Calculated properties

Calculations on RbKAs (R-3m) with r2SCAN meta-GGA yield a magnetic moment per atom of 0.00 μ_B/atom. With HSE06 hybrid DFT, we obtain for RbZr2N3 (rubidium zirconium nitride) (P-3m1) a magnetic moment per atom of 0.00 μ_B/atom. With r2SCAN meta-GGA, we obtain for CuFe4AlS8 (copper iron aluminum sulfide) (F-43m) a magnetic moment per atom of 0.00 μ_B/atom. Calculations on GaCoB2O6 (C2/c) with r2SCAN+U yield a magnetic moment per atom of 0.00 μ_B/atom. With r2SCAN meta-GGA, we obtain for Sr4Al6WO16 (I-4) a magnetic moment per atom of 0.00 μ_B/atom. Calculations on intermetallic Pd3Ag2Zn (P4/mmm) with r2SCAN meta-GGA yield a magnetic moment per atom of 0.00 μ_B/atom. With r2SCAN meta-GGA, we obtain for intermetallic Fe8Co3Ni (P4/mmm) a magnetic moment per atom of 2.39 μ_B/atom. Calculations on Na2LiCl2 (P-3m1) with r2SCAN+rVV10 yield a magnetic moment per atom of 0.00 μ_B/atom. Calculations on PdGe2O6 (Pnnm) with HSE06 hybrid DFT yield a magnetic moment per atom of 0.00 μ_B/atom. Calculations on PtPaSe (platinum protactinium selenide) (P4/nmm) with r2SCAN+rVV10 (remark: the magnetic order is undecided) yield a magnetic moment per atom of 0.25 μ_B/atom. With r2SCAN meta-GGA, we obtain for La2SnO5 (lanthanum tin oxide) (Pnma) a magnetic moment per atom of 0.00 μ_B/atom. Calculations on intermetallic MgAg3 (P6_3/mmc) with r2SCAN meta-GGA yield a magnetic moment per atom of 0.00 μ_B/atom. Calculations on Bi2FeInO6 (bismuth iron indium oxide) (Pc) with r2SCAN+U yield a magnetic moment per atom of 0.00 μ_B/atom. With r2SCAN meta-GGA, we obtain for metallic silver (Im-3m) a magnetic moment per atom of 0.00 μ_B/atom. With r2SCAN meta-GGA, we obtain for Pd6Ag5Zn (P4/mmm) a magnetic moment per atom of 0.00 μ_B/atom. Calculations on Ni12B3P (Pm) with DFT (PBEsol) yield a magnetic moment per atom of 0.00 μ_B/atom. With r2SCAN meta-GGA, we obtain for TiGeF6 (R3) a magnetic moment per atom of 0.00 μ_B/atom. Calculations on LiNiCrF6 (lithium nickel chromium fluoride) (P4_2nm) with r2SCAN+U yield a magnetic moment per atom of 0.11 μ_B/atom. Calculations on KCaWReO8 (I-4) with r2SCAN meta-GGA yield a magnetic moment per atom of 0.00 μ_B/atom. With r2SCAN+rVV10, we obtain for ReTeS (F-43m) a magnetic moment per atom of 0.00 μ_B/atom. With r2SCAN meta-GGA, we obtain for Sr8Ti8N15 (strontium titanium nitride) (P-4m2) a magnetic moment per atom of 0.00 μ_B/atom. With HSE06 hybrid DFT, we obtain for baria (P6_3/mmc) a magnetic moment per atom of 0.00 μ_B/atom. Calculations on SrZnSiS4 (P31) with r2SCAN+rVV10 yield a magnetic moment per atom of 0.00 μ_B/atom. Calculations on germanium ditelluride (P2_1/c) with r2SCAN meta-GGA yield a magnetic moment per atom of 0.00 μ_B/atom. Calculations on Sc3NiC4 (scandium nickel carbide) (Immm) with DFT-LDA yield a magnetic moment per atom of 0.00 μ_B/atom. Calculations on V6B14O25NI (R3) with r2SCAN+U (remark: the magnetic order is undecided) yield a magnetic moment per atom of 0.38 μ_B/atom. Calculations on WMoSe2S2 (P-6m2) with rev-vdW-DF2 yield a magnetic moment per atom of 0.00 μ_B/atom. With r2SCAN+rVV10, we obtain for calcium dioxide (I4_1/acd) a magnetic moment per atom of 0.00 μ_B/atom. Calculations on Sr2RhVO6 (I4/m) with r2SCAN meta-GGA yield a magnetic moment per atom of 0.00 μ_B/atom. Calculations on intermetallic Zr5Zn3 (Im-3m) with r2SCAN meta-GGA yield a magnetic moment per atom of 0.00 μ_B/atom. Calculations on intermetallic Ba2Cu3 (R-3m) with r2SCAN+rVV10 yield a magnetic moment per atom of 0.00 μ_B/atom. Calculations on Al7Si2P7 (R3m) with r2SCAN meta-GGA yield a magnetic moment per atom of 0.00 μ_B/atom.